Simulation summary

TPSS predicts that LaYAl2O6 (Pmma) (Pmma order with 33% unlike pairs) (remark: doubtful: it includes the strain energy of another functional's geometry) has an energy per atom referenced to the Imm2 atomic arrangement of 0.041 meV per atom.
HSE12s+SOC predicts that ordered Ba2.5Sr1.5CaZn (I4mm) (I4mm order with 29% unlike pairs) (remark: doubtful: it includes the strain energy of another functional's geometry) has an energy per atom referenced to the Imm2 atomic arrangement of 11.39 meV per atom.
SOGGA predicts that Cd1 Pb2 S2 Se1 (C2) (remark: doubtful: it includes the strain energy of another functional's geometry) has an energy per atom referenced to the Imm2 atomic arrangement of 1.010 meV per atom.
LAK gives W2SSe3 (Cm) (remark: doubtful: it includes the strain energy of another functional's geometry) an energy per atom referenced to the Imm2 atomic arrangement of -1.253 meV per atom.
HSE06 hybrid DFT predicts that Hg3S2Te (Cm) (remark: doubtful: it includes the strain energy of another functional's geometry) has an energy per atom referenced to the Imm2 atomic arrangement of 0.004 meV per atom.
HSE06 hybrid DFT predicts that Ga5N2P2As (F222) (remark: doubtful: it includes the strain energy of another functional's geometry) has an energy per atom referenced to the Imm2 atomic arrangement of -3.574 meV per atom.
MACE-MPA-0+D3(BJ) (machine-learned potential) predicts that Cd3S2Te (Cc) has an energy per atom referenced to the Imm2 atomic arrangement of -0.538 meV per atom.
rMS-RPBEl gives Bi1 K1 Mg2 Rb1 Sb1 (Pmm2) (remark: doubtful: it includes the strain energy of another functional's geometry) an energy per atom referenced to the Imm2 atomic arrangement of -0.534 meV per atom.
HSE06 hybrid DFT gives Pd5 Ti2 Zr1 (P4mm) (remark: doubtful: it includes the strain energy of another functional's geometry) an energy per atom referenced to the Imm2 atomic arrangement of 11.23 meV per atom.
optB88-vdW gives S1 Se1 Sn3 Te1 (C2/m) (C2 order with 57% unlike pairs) (remark: doubtful: the cell's symmetry or starting geometry may have kept it from a lower structure) an energy per atom referenced to the Imm2 atomic arrangement of 0.363 meV per atom.
HSE06 hybrid DFT predicts that Pb4Se3Te (P2/c) (remark: doubtful: it includes the strain energy of another functional's geometry) has an energy per atom referenced to the Imm2 atomic arrangement of -7.296 meV per atom.
r2SCAN meta-GGA predicts that CsRbNa2SeS (Pm) has an energy per atom referenced to the Imm2 atomic arrangement of -0.851 meV per atom.
LAK gives In2 N5 Sc2 Y1 (C2/m) (remark: doubtful: it includes the strain energy of another functional's geometry) an energy per atom referenced to the Imm2 atomic arrangement of -5.704 meV per atom.
DFT-LDA predicts that ZrTiAs2Se2 (C2/c) (remark: doubtful: it includes the strain energy of another functional's geometry) has an energy per atom referenced to the Imm2 atomic arrangement of 3.936 meV per atom.
r2SCAN+D3(BJ) predicts that antimony arsenide (Pmma) (Pmma order with 33% unlike pairs) has an energy per atom referenced to the Imm2 atomic arrangement of 78.89 meV per atom.
rVV10 predicts that PbSnMgTe3 (C2/m) (C2 order with 57% unlike pairs) (remark: doubtful: it includes the strain energy of another functional's geometry) has an energy per atom referenced to the Imm2 atomic arrangement of -6.861 meV per atom.
r2SCAN meta-GGA predicts that Cd2SnZn2Te5 (P1) (Cm order with 37% unlike pairs) (remark: doubtful) has an energy per atom referenced to the Imm2 atomic arrangement of -9.182 meV per atom.
HSE06 hybrid DFT predicts that Ge2 S1 Se2 Sn1 (C2) (C2 order with 56% unlike pairs) (remark: doubtful: it includes the strain energy of another functional's geometry) has an energy per atom referenced to the Imm2 atomic arrangement of -6.205 meV per atom.
AM05 gives Ba3Al2GeSi (C2/c) (remark: doubtful: it includes the strain energy of another functional's geometry) an energy per atom referenced to the Imm2 atomic arrangement of -0.118 meV per atom.
B3PW91 predicts that Cd1 Hg1 Mg1 S3 (C222) (remark: doubtful: it includes the strain energy of another functional's geometry) has an energy per atom referenced to the Imm2 atomic arrangement of 0.237 meV per atom.
HSE06 hybrid DFT predicts that Hf2 O6 Pb1 Sr1 (Pmma) (Pmma order with 67% unlike pairs) (remark: doubtful: it includes the strain energy of another functional's geometry) has an energy per atom referenced to the Imm2 atomic arrangement of 1.092 meV per atom.
optB88-vdW gives CsBH2F2 (P-4m2) (Pmm2 order with 67% unlike pairs) (remark: doubtful: it includes the strain energy of another functional's geometry) an energy per atom referenced to the Imm2 atomic arrangement of 5.950 meV per atom.
r2SCAN meta-GGA predicts that Na3BrI2 (P1) (Cm order with 56% unlike pairs) (remark: doubtful: it includes the strain energy of another functional's geometry) has an energy per atom referenced to the Imm2 atomic arrangement of 0.020 meV per atom.
vdW-DF3-opt2 gives Ag3 Au5 Ti4 (I4mm) (I4mm order with 40% unlike pairs) (remark: doubtful: it includes the strain energy of another functional's geometry) an energy per atom referenced to the Imm2 atomic arrangement of 7.592 meV per atom.
r2SCAN+rVV10 gives Ni1 P3 Si2 (Cc) (remark: doubtful: it includes the strain energy of another functional's geometry) an energy per atom referenced to the Imm2 atomic arrangement of 22.64 meV per atom.
rVV10 predicts that Ag2 Ge1 S3 (Cm) (remark: doubtful: it includes the strain energy of another functional's geometry) has an energy per atom referenced to the Imm2 atomic arrangement of 92.74 meV per atom.
DFT-LDA predicts that ordered Cs0.5Rb0.5CdSb0.5As0.5 (P4mm) (remark: doubtful: it includes the strain energy of another functional's geometry) has an energy per atom referenced to the Imm2 atomic arrangement of 4.077 meV per atom.
DFT (PBEsol) gives Ge1 Li2 Te3 (P1) an energy per atom referenced to the Imm2 atomic arrangement of -6.481 meV per atom.
HSE06 hybrid DFT predicts that KNaCu2S2 (Pmma) (Cm order with 57% unlike pairs) (remark: doubtful: it includes the strain energy of another functional's geometry) has an energy per atom referenced to the Imm2 atomic arrangement of 0.935 meV per atom.
MS-B86bl gives Mg5 Ta3 Zr1 (C2/c) (remark: doubtful: it includes the strain energy of another functional's geometry) an energy per atom referenced to the Imm2 atomic arrangement of 1.300 meV per atom.